Simulation summary

1. Cu_2/hydroxylated α-Al2O3(0001) with 15.3 μ-OH per nm², unreacted with the surface: r2SCAN+rVV10 (remark: this method missed its lab check; may include a change of the surface itself) energy of the heaped or upright form less the flat-lying form -0.93 eV
2. Rh5/MoS2 monolayer, freestanding, with 1 in 16 top S atoms vacant, unreacted with the surface: DFT (PBEsol) (remark: the same calculation in r2SCAN+rVV10 missed its lab check) energy of the heaped or upright form less the flat-lying form 0.16 eV
3. Sn_4 cluster adsorbed on the α-cristobalite SiO2(101) surface at a coverage of 4.9 single silanols/nm², unreacted with the surface: DFT (PBEsol) (remark: the same calculation in r2SCAN+rVV10 missed its lab check) energy of the heaped or upright form less the flat-lying form -0.08 eV
4. Mg3 cluster on H-terminated Si(111) (one H per top Si atom), unreacted with the surface: rev-vdW-DF2 (remark: the same calculation in r2SCAN+rVV10 missed its lab check; the heaped form may be barely stable, or a saddle) energy of the heaped or upright form less the flat-lying form 0.28 eV
5. Sb_6 cluster on the clean TiN(100) surface, unreacted with the surface: r2SCAN+rVV10 (remark: this method missed its lab check) energy of the heaped or upright form less the flat-lying form -0.15 eV
6. 2-atom rhodium nucleus on the surface of monolayer MoSe2, unreacted with the surface: rev-vdW-DF2 (remark: the same calculation in r2SCAN+rVV10 missed its lab check; rests on an intact structure that is metastable against reacting with the surface) energy of the heaped or upright form less the flat-lying form 1.26 eV
7. adsorbed Ag cluster of size n = 3 on Ru(0001), unreacted with the surface: r2SCAN+rVV10 (remark: this method missed its lab check; the program warned about an electronic state; the heaped form may be barely stable, or a saddle) energy of the heaped or upright form less the flat-lying form 1.46 eV
8. Ta6 cluster adsorbed on the bare (100) surface of distorted cubic TaN, unreacted with the surface: DFT (PBEsol) (remark: the same calculation in r2SCAN+rVV10 missed its lab check; rests on an intact structure that is metastable against reacting with the surface; a soft, vacancy-free slab, unlike the real crystal) energy of the heaped or upright form less the flat-lying form 1.34 eV
9. 6-atom indium nucleus on the surface of monolayer WSe2, unreacted with the surface: rev-vdW-DF2 (remark: the same calculation in r2SCAN+rVV10 missed its lab check) energy of the heaped or upright form less the flat-lying form -0.24 eV
10. 5-atom Pd cluster on single-layer hexagonal BN, unreacted with the surface: r2SCAN+rVV10 (remark: this method missed its lab check; a much lower form may have been missed; the flat form may be barely stable, or a saddle) energy of the heaped or upright form less the flat-lying form -1.98 eV
11. adsorbed Sb cluster of size n = 4 on Mo(110), unreacted with the surface: r2SCAN+rVV10 (remark: this method missed its lab check; a much lower form may have been missed) energy of the heaped or upright form less the flat-lying form 4.70 eV
12. a 3-atom Mo cluster on hydroxylated monoclinic HfO2(-111), with 2.3 terminal OH and 2.3 bridging OH per nm², unreacted with the surface: r2SCAN+rVV10 (remark: this method missed its lab check; may include a change of the surface itself) energy of the heaped or upright form less the flat-lying form 0.63 eV
13. Ag_4 cluster on the clean NiAl(110) surface, unreacted with the surface: RPBE (remark: the same calculation in r2SCAN+rVV10 missed its lab check; a larger cell may hold a lower, longer shape) energy of the heaped or upright form less the flat-lying form 0.20 eV
14. adsorbed Ir cluster of size n = 4 on Cu(100), unreacted with the surface: DFT (PBEsol) (remark: the same calculation in r2SCAN+rVV10 missed its lab check; a larger cell may hold a lower, longer shape) energy of the heaped or upright form less the flat-lying form 1.58 eV
15. a 4-atom Ni cluster on graphene, unreacted with the surface: DFT (PBEsol) (remark: the same calculation in r2SCAN+rVV10 missed its lab check) energy of the heaped or upright form less the flat-lying form -0.79 eV
16. adsorbed Ir cluster of size n = 6 on Pt(111), unreacted with the surface: r2SCAN+rVV10 (remark: this method missed its lab check) energy of the heaped or upright form less the flat-lying form 0.59 eV
17. supported Ni_3 cluster on bare β-phase Si3N4(0001), unreacted with the surface: r2SCAN+rVV10 (remark: this method missed its lab check; its magnetic state differs between methods; the surface is metastable, as it has a lower form) energy of the heaped or upright form less the flat-lying form 3.58 eV
18. 6-atom copper nucleus on the surface of monolayer WS2, unreacted with the surface: rev-vdW-DF2 (remark: the same calculation in r2SCAN+rVV10 missed its lab check; the flat form isn't level) energy of the heaped or upright form less the flat-lying form -0.16 eV
19. Ir_5 cluster on the clean RuO2(110) surface, unreacted with the surface: RPBE (remark: the same calculation in r2SCAN+rVV10 missed its lab check; the slab's magnetism may be an artefact) energy of the heaped or upright form less the flat-lying form -1.26 eV